First-principles data

Crystal & Symmetry & Case & experiment & Theory & Remark & Result \\
\hline
PbZn2O4 & R-3 & - & - & r2SCAN meta-GGA & - & magnetic moment per atom 0.0 μ_B/atom \\
triclinic Y$_{11}$BeW$_{12}$O$_{48}$ & P1 & - & - & r2SCAN+U & - & volume 13 Å³ per atom \\
trigonal Nb$_3$Si$_2$Se$_4$S$_2$F$_6$ & P3 & - & - & optB86b-vdW & - & E$_f$ -1.9 eV atom⁻¹ \\
rhombohedral Sc$_3$Bi$_2$N$_2$ & R$\bar{3}$m & - & - & r2SCAN meta-GGA & - & modulus of elasticity in shear 32 GPa; Young's modulus 80 GPa \\
InGeAsO6 & P-31c & - & - & r2SCAN+rVV10 & - & electron effective mass 0.26 m₀ \\
trigonal RaAg$_2$SiS$_4$ & P3$_1$21 & - & - & HSE06 hybrid DFT & - & E$_f$ -1.0 eV atom⁻¹ \\
hexagonal W$_3$B$_2$C$_2$ & P6$_3$/mmc & - & - & r2SCAN meta-GGA & - & modulus of elasticity in shear 265 GPa; Young's modulus 641 GPa \\
cubic Ba$_2$HfZrO$_6$ & Fm$\bar{3}$m & - & - & G0W0 with spin-orbit coupling & - & calculated E$_{gap}$ 5.4 eV \\
trigonal Mg$_2$Al$_2$S$_5$ & P$\bar{3}$m1 & - & - & r2SCAN+rVV10 & - & theoretical density 2.44 g/cm³; E$_{compound}$ − E$_{competing}$ phases 29 meV atom⁻¹; E$_{coh}$ per atom 4.39 eV atom⁻¹ \\
trigonal Na$_2$RhF$_6$ & P$\bar{3}$1m & - & - & r2SCAN meta-GGA & - & bulk modulus K 49 GPa \\
tetragonal Ac$_2$MoO$_6$ & I4$_1$/acd & - & - & r2SCAN meta-GGA & - & modulus of elasticity in shear 44 GPa; Young's modulus 115 GPa \\
rhombohedral WBSeS$_2$ & R3m & - & - & HSE06+D3 & - & magnetic moment per atom 0.0 μ_B/atom \\
monoclinic AuTh$_2$Nb$_3$O$_{12}$ & C2/c & - & - & r2SCAN meta-GGA & - & calculated minimum vertical gap between the valence and conduction bands 2.97 eV \\
hexagonal Au$_2$Ta$_{12}$N$_{11}$ & P6$_3$/mmc & - & - & r2SCAN meta-GGA & - & E$_{surf}$ for the lowest-energy termination of the most easily formed face in the N-rich limit 0.68 J/m²; electron work function for the energetically most favorable surface orientation and termination in the nitrogen-rich limit 4.69 eV \\
CsAgHg2Si2Te6 & P-1 & - & - & r2SCAN+rVV10 & - & theoretical density 5.72 g/cm³; E$_{compound}$ − E$_{competing}$ phases 17 meV atom⁻¹; E$_{coh}$ per atom 2.82 eV atom⁻¹ \\
Na3La(O2)3 & P213 & (210) surface & - & r2SCAN meta-GGA & - & surface energy 0.6 J/m² \\
hexagonal close-packed Zr(10$\bar{1}$2) slab & - & - & Zr (α, P63/mmc): work function 4.05 eV & r2SCAN meta-GGA & - & workfunction 3.4 eV \\
tetragonal TlHo$_3$(AsO$_4$)$_4$ & P$\bar{4}$m2 & - & - & r2SCAN+rVV10 & - & modulus of elasticity in shear 58 GPa; Young's modulus 155 GPa \\
CuZr2N2S2 & P2/m & - & - & r2SCAN meta-GGA & - & volume 16 Å³ per atom \\
monoclinic PtBr$_2$F$_2$ & C2/c & - & - & G0W0@r2SCAN & - & calculated E$_g$^G₀W₀ 3.12 eV \\
tetragonal TlTm$_3$V$_4$O$_{16}$ & P$\bar{4}$m2 & - & - & r2SCAN meta-GGA & - & theoretical density 6.30 g/cm³; E$_{compound}$ − E$_{competing}$ phases 14 meV atom⁻¹ \\
tetragonal Ba$_6$Hf$_4$O$_{13}$ & P4/mmm & - & - & r2SCAN meta-GGA & - & weighted surface energy of the Wulff shape 0.65 J/m²; surface area fraction of the dominant form on the equilibrium crystal shape 60 %; flatness of the equilibrium crystal shape 2.69; elongation of the crystal's equilibrium form 1; 5 nm particle formation energy -3.295 eV atom⁻¹ \\
anorpiment (As$_2$S$_3$) & P$\bar{1}$ & - & As2S3 (P21/c): electronic permittivity 7.5 & r2SCAN meta-GGA & - & electronic contribution to the dielectric constant from r2SCAN 6.23 \\
orthorhombic Ca$_2$NiSi$_3$ & C222$_1$ & - & - & r2SCAN meta-GGA & - & E$_f$ -0.6 eV atom⁻¹ \\
hexagonal ZrWGe$_4$(11$\bar{2}$4) slab & P6$_4$22 & - & - & r2SCAN meta-GGA & - & surface energy 1.3 J/m² \\
MnOs2 & P2/m & - & - & r2SCAN meta-GGA & - & modulus of elasticity in shear 162 GPa; Young's modulus 403 GPa \\
pseudocubic Si$_3$P$_4$(211) slab & P$\bar{4}$3m & - & - & r2SCAN meta-GGA & may be polar & surface energy 1.0 J/m² \\
orthorhombic K$_3$BiPa$_2$O$_9$ & Cmmm & - & - & r2SCAN meta-GGA & - & E$_f$ -2.7 eV atom⁻¹ \\
rhombohedral MgSO$_4$ & R$\bar{3}$c & - & - & NEVPT2 & - & position of the ³T_2(³F) band of Ni²⁺ 0.87 eV; Ni²⁺ ³A_2 → ³T_1(F) transition energy 1.49 eV; Ni(II) ³T1(P) d–d band energy 3.15 eV \\
orthorhombic Ca$_2$MgPd$_2$(001) slab & Immm & - & - & learned potential, on a structure that it relaxed and DFT didn't & - & hydrogen adsorption energy predicted by a machine-learning interatomic potential on a structure optimised by the potential rather than by DFT -0.24 eV; E$_{ads}$ of CO (MLIP energy and geometry, no DFT relaxation) -0.47 eV; MLIP adsorption energy of H relative to that of CO (MLIP-relaxed structure, no DFT relaxation) 0.22 eV \\
cubic GeB$_{31}$P$_{32}$ & P$\bar{4}$3m & - & - & r2SCAN+rVV10 & - & modulus of elasticity in shear 141 GPa; Young's modulus 331 GPa \\
Sr2CaMoO6 & P21/c & - & - & r2SCAN meta-GGA & - & magnetic moment per atom 0.0 μ_B/atom \\